Computed values

crystal  symmetry  system  theory  enthalpy of formation [eV/atom]
Fe3Ti2O8  Cmc21  -  r²SCAN+U  -2.3
HfZr2C (hafnium zirconium carbide)  C2/m, #12  spin polarization neglected  r2SCAN meta-GGA  -0.5